Simulation summary

We ran CHGNet 0.3.0 (machine-learned potential) on SrCdO2 (P4/mmm) (using the SrFeO2 cell parameters) and found that its C44 is 24.83 GPa, its ν_VRH is 0.342, its speed of sound (longitudinal, polycrystalline) is 5.688 km s⁻¹, its aggregate shear-wave velocity V_S is 2.789 km s⁻¹ and its Debye temperature Θ_D from the average sound velocity is 383.2 K. We ran revPBE+D3(BJ) on B1 AlP and found that its C44 is 49.13 GPa. We ran PBEsol+D3(BJ) on Ca (Fm-3m) (at 8 GPa) and found that its C44 is 28.05 GPa. We ran GFN1-xTB (tight binding) on wurtzite InAs (P63mc) and found that its C44 is 11.32 GPa, its ν_VRH is 0.373, its hardness (Vickers, empirical estimate) is 2.218 GPa, its speed of sound (longitudinal, polycrystalline) is 3.601 km s⁻¹, its aggregate shear-wave velocity V_S is 1.619 km s⁻¹ and its Debye temperature Θ_D from the average sound velocity is 178.8 K. Experimentally, InAs (F-43m) has a Poisson's ratio of 0.28 (polycrystal), a Knoop hardness of 380 kgf/mm² (25 g load, orientation-dependent), a longitudinal speed of sound of 4.35 km/s and a transverse speed of sound of 2.35 km/s. Experimentally, InAs (sphalerite, F-43m) has a Debye temperature of 249 K. When Ca2ZnO2Cl2 (I4/mmm) is calculated with MACE-MPA-0 (machine-learned potential), the C44 is 22.81 GPa, the ν_VRH is 0.303, the speed of sound (longitudinal, polycrystalline) is 5.391 km s⁻¹, the aggregate shear-wave velocity V_S is 2.866 km s⁻¹ and the Debye temperature Θ_D from the average sound velocity is 373.1 K. When CrNbN2 (R-3m) is calculated with PET-OMat-S (machine-learned potential), the C44 is 135.1 GPa, the ν_VRH is 0.329, the speed of sound (longitudinal, polycrystalline) is 7.743 km s⁻¹, the aggregate shear-wave velocity V_S is 3.913 km s⁻¹ and the Debye temperature Θ_D from the average sound velocity is 609.5 K. We ran PET-OMAD-S (machine-learned potential) on Cs2CuScCl6 (P-3m1) and found that its C44 is 4.05 GPa. We ran Stillinger-Weber (force field) on Hg3S2Te (I-4m2) and found that its C44 is 24.01 GPa, its ν_VRH is 0.356, its speed of sound (longitudinal, polycrystalline) is 3.171 km s⁻¹, its aggregate shear-wave velocity V_S is 1.500 km s⁻¹ and its Debye temperature Θ_D from the average sound velocity is 166.2 K. When HgZnSeTe (R3m) is calculated with SevenNet-l3i5+D3(BJ) (machine-learned potential), the C44 is 10.64 GPa, the ν_VRH is 0.370, the speed of sound (longitudinal, polycrystalline) is 3.116 km s⁻¹, the aggregate shear-wave velocity V_S is 1.416 km s⁻¹ and the Debye temperature Θ_D from the average sound velocity is 155.3 K. When MoCrC2 (P63/mmc) is calculated with PET-OMat-S (machine-learned potential), the C44 is 280.1 GPa, the ν_VRH is 0.222, the speed of sound (longitudinal, polycrystalline) is 9.358 km s⁻¹, the aggregate shear-wave velocity V_S is 5.597 km s⁻¹ and the Debye temperature Θ_D from the average sound velocity is 874.2 K. When ordered AlP0.5As0.25Sb0.25 (R3m) is calculated with MACE-MPA-0+D3(BJ) (machine-learned potential), the C44 is 31.78 GPa, the ν_VRH is 0.324, the hardness (Vickers, empirical estimate) is 5.196 GPa, the speed of sound (longitudinal, polycrystalline) is 6.262 km s⁻¹, the aggregate shear-wave velocity V_S is 3.193 km s⁻¹ and the Debye temperature Θ_D from the average sound velocity is 377.0 K. When Mg2Cd4S3Se3 (P3m1) is calculated with PET-MAD-S 1.6 (machine-learned potential), the C44 is 14.42 GPa, the ν_VRH is 0.361, the speed of sound (longitudinal, polycrystalline) is 4.159 km s⁻¹, the aggregate shear-wave velocity V_S is 1.937 km s⁻¹ and the Debye temperature Θ_D from the average sound velocity is 218.7 K. We ran LDA on Fe3Co2Ni (P4/mmm) and found that its C44 is 136.6 GPa and its largest single-site spin moment (m_max) is 2.561 μ_B. We ran Stillinger-Weber (force field) on hexagonal diamond Si and found that its C44 is 43.81 GPa, its ν_VRH is 0.296, its hardness (Vickers, empirical estimate) is 7.242 GPa, its speed of sound (longitudinal, polycrystalline) is 8.427 km s⁻¹, its aggregate shear-wave velocity V_S is 4.538 km s⁻¹ and its Debye temperature Θ_D from the average sound velocity is 555.4 K. Experiment gives Si (Fd-3m) a longitudinal speed of sound of 8430 m/s. Experiment gives Si (cubic, Fd-3m) a Poisson's ratio of 0.28. Experiment gives Si (diamond, Fd-3m) a Knoop hardness of 1150 kgf/mm² (300 K), a transverse speed of sound of 5845 m/s (298 K) and a Debye temperature of 645 K (300 K). We ran MACE-MPA-0 (machine-learned potential) on Fe2IrPd (P4/mmm) (remark: not the ground state) and found that its C44 is 103.2 GPa, its ν_VRH is 0.288, its speed of sound (longitudinal, polycrystalline) is 4.734 km s⁻¹, its aggregate shear-wave velocity V_S is 2.585 km s⁻¹ and its Debye temperature Θ_D from the average sound velocity is 358.1 K. When ordered AlSe0.5S0.5 (R3m) is calculated with PET-OMat-S+D3(BJ) (machine-learned potential), the C44 is 10.19 GPa. We ran MACE-MPA-0 (machine-learned potential) on ordered ScGa0.5Al0.5O3 (P-6m2) and found that its C44 is 117.2 GPa, its ν_VRH is 0.284, its speed of sound (longitudinal, polycrystalline) is 8.311 km s⁻¹, its aggregate shear-wave velocity V_S is 4.564 km s⁻¹ and its Debye temperature Θ_D from the average sound velocity is 681.3 K. We ran EAM (force field) on FeCo2Ni (P4/mmm) and found that its C44 is 104.9 GPa, its ν_VRH is 0.342, its speed of sound (longitudinal, polycrystalline) is 5.250 km s⁻¹, its aggregate shear-wave velocity V_S is 2.576 km s⁻¹ and its Debye temperature Θ_D from the average sound velocity is 384.9 K. We ran MACE-MPA-0 (machine-learned potential) on Al2NiAg (R3m) and found that its C44 is 35.40 GPa, its ν_VRH is 0.350, its speed of sound (longitudinal, polycrystalline) is 4.947 km s⁻¹, its aggregate shear-wave velocity V_S is 2.374 km s⁻¹ and its Debye temperature Θ_D from the average sound velocity is 321.9 K. When Te3MoO12 (R-3) is calculated with PET-OMAD-S (machine-learned potential), the C44 is 135.4 GPa, the ν_VRH is 0.182, the speed of sound (longitudinal, polycrystalline) is 6.263 km s⁻¹, the aggregate shear-wave velocity V_S is 3.905 km s⁻¹ and the Debye temperature Θ_D from the average sound velocity is 547.7 K. When Ca3Ag3PAs2 (P-6) is calculated with PBEsol (remark: doubtful), the C44 is 47.92 GPa, the ν_VRH is 0.249, the speed of sound (longitudinal, polycrystalline) is 4.794 km s⁻¹, the aggregate shear-wave velocity V_S is 2.773 km s⁻¹ and the Debye temperature Θ_D from the average sound velocity is 337.1 K. We ran PET-OMat-S (machine-learned potential) on ordered Cd0.8Hg0.2Te (R3m) and found that its C44 is 11.18 GPa. When CdCoO2 (P-4m2) is calculated with SevenNet-l3i5 (machine-learned potential) (remark: not the ground state), the C44 is 30.07 GPa, the ν_VRH is 0.396, the speed of sound (longitudinal, polycrystalline) is 4.571 km s⁻¹, the aggregate shear-wave velocity V_S is 1.899 km s⁻¹ and the Debye temperature Θ_D from the average sound velocity is 262.5 K. We ran SevenNet-0+D3(BJ) (machine-learned potential) on ordered In0.5Ga0.5Se0.5Te0.5 (R3m) and found that its C44 is 5.05 GPa.